isolated neutral Si–Re atom pair, lowest electronic state found, relative to the separated-atom limit by scalar-relativistic MP2 (remark: not checked against measurements; lacks spin-orbit coupling, which matters here; less sure, as one determinant describes the pair poorly) → interaction energy (1.2 Å apart) 47.27 eV, interaction energy (1.4 Å apart) 18.15 eV
bare Cu(111), etch step CH3F(g) → CH3 (on 3 Cu) + F (on 3 Cu) (CH3F breaking its C-F bond), 0.88 nm² cell by rev-vdW-DF2//r²SCAN+rVV10 (remark: not checked against measurements) → adsorption energy before reaction (negative if bound) -0.16 eV, reaction energy (from the separated reactants to the product) -0.41 eV
amorphous SiO2, reaction Si-O + CH3OH → Si-OCH3 + H-O of one molecule with one Si-O bond, at one 1.62 Å bond picked for a low product, with the attacked Si bonded to 4 O, and the leaving O to 2 Si at an angle of 143° to the bond by r²SCAN+rVV10 (remark: this method missed its lab check on reaction energies; a learned potential made the glass) → reaction energy (from the free gas and the empty glass, negative if favourable) -1.03 eV
bare Mo(110) surface, MoO2Cl2 adsorbed on a full inhibitor layer of 1,3-dimethylimidazol-2-ylidene (bound by IMe → C5H7N2* + ½ H2; 2.6 per nm²), less one molecule per cell,, 10 Pa gas pressure, 1.54 nm² cell by transition-state theory on rev-vdW-DF2//r²SCAN+rVV10 (remark: not checked against measurements; its electronic state is in doubt; with estimated vibrations) → log10 of the equilibrium fractional coverage by the intact molecule, ignoring reactions (400 °C) 0.0
elementary step CH<sub>2</sub>C(C)C(CHC)CHCHCC* + * → CCHCCHCHCC* + CH<sub>2</sub>CC* on Ru(10-11) by rev-vdW-DF2 → C-C distance in the transition state (breaking bond) 2.01 Å, magnitude of the transition state's imaginary frequency (rigid slab) 339 cm-1, net Bader charge on the adsorbate in the transition state -2.09 e, zero-point correction to the forward barrier -0.05 eV
a-InGaZnO<sub>4</sub> (low density, 5.53 g/cc), O atom (bonded to 1 In and 2 Ga at 1.83 to 2.14 Å), quenched, defect-free, sample ID 6 by HSE06 on r²SCAN geometries (remark: such values missed their lab check; a learned potential made the glass) → quadrupole coupling C_Q of ¹⁷O 5.37 MHz
4H-silicon carbide, cobalt incorporated on the carbon sublattice, 4H polytype, C k site, charge state +1, off-site Co resembling an interstitial-vacancy pair, free-carrier scattering neglected, defect concentration 1×10²⁰ cm⁻³, directionally averaged by r²SCAN + T-matrix and Boltzmann transport (remark: this method missed its lab check on dopants that give free carriers; the defect's scattering is probably a little low) → lattice thermal conductivity at 200 K 206 W/(m K), lattice thermal conductivity at 400 K 105 W/(m K), lattice thermal conductivity at 600 K 76.8 W/(m K)
one added water molecule (whole or as two hydroxyls) in amorphous In-Ga oxide (In:Ga = 2:1), at a site beside a void where it rests at charge 0 as two hydroxyls, with O bonded to In at 2.16 Å, In at 2.20 Å, In at 2.46 Å, and O bonded to Ga at 2.07 Å, Ga at 2.09 Å, In at 2.38 Å by HSE06 (remark: a learned potential made the glass; not checked against measurements, and a related check on crystals missed; one site in one model) → energy as two hydroxyls less that as the whole molecule -0.80 eV
Hf-alloyed RP Sr<sub>2</sub>TiO<sub>4</sub> (2 Ti → Hf per 4 f.u.), lowest arrangement found, stress-free, space group P21/c, the ideal Ruddlesden-Popper cell's axes a ≤ b, single domain at 0 K and fixed strain by PBEsol (remark: the same calculation in r2SCAN+rVV10 missed its lab check) → permittivity between fields of ±1 MV/cm (along b) 38.0, polarization induced by 1 MV/cm (along b) 3.28 μC/cm², energy density stored at 1 MV/cm (along b) 1.63 J/cm³
first intermediate in the aqueous cleavage of the Si-N bond of Si(NHSiH3)2F-NHSiH3 (a cluster model of silicon nitride) by HF with acetic acid, 3 further explicit waters, etchant at 1 mol/L, its parts already together, associative path; at this point: adduct by ωB97M-V/SMD//B3LYP-D4 → Si-N Wiberg bond order (bond to the leaving group) 0.75, intrinsic atomic orbital charge on the central Si 1.82 e, intrinsic atomic orbital charge on the leaving N -1.18 e
Ge [Fd-3m], coherent twin boundary on (111), under 3% compressive strain along the plane's normal, counting the work against that constant stress by r2SCAN (remark: not checked against measurements) → fault energy 46.3 mJ/m²
C [Fd-3m], O on C's site next to a vacancy of C, charge 0, spin 1, about C3v symmetry, nucleus: O with 3 C at 1.53 Å, part of the defect, 2.73 Å from the atom with the most spin by HSE06 → isotropic ¹⁷O hyperfine coupling a 16.5 MHz, axial ¹⁷O hyperfine coupling b (A∥ = a + 2b) -0.37 MHz, quadrupole coupling eQVzz/h of ¹⁷O 13.3 MHz, field-gradient asymmetry η 0.00, net spin on the atom (in its Voronoi cell) 0.011 electrons, net s spin on the atom (in its PAW sphere) -0.003 electrons